Calculated properties

| Formula | Functional | Result |
|---|---|---|
| As_Ti defect 3.8 Å beneath the Si/Ti-terminated (0001) surface of Ti5Si3 | rev-vdW-DF2 | As z-coordinate relative to the top atoms of the clean slab (positive towards vacuum) -3.81 angstrom; shift of As from its lattice site 0.05 angstrom; r(As–nearest Ti) 2.47 angstrom; r(As–nearest Si) 2.67 angstrom; Bader effective charge of As -0.63 e; maximum host-atom displacement 0.14 angstrom |
| single As-for-Ta substitution 3.3 Å deep in the N-terminated ε-TaN(10-11) slab | rev-vdW-DF2 | As z-coordinate relative to the top atoms of the clean slab (positive towards vacuum) -3.34 angstrom; shift of As from its lattice site 0.12 angstrom; r(As–nearest N) 2.04 angstrom; r(As–nearest Ta) 2.79 angstrom; Bader effective charge of As 0.48 e; maximum host-atom displacement 0.20 angstrom |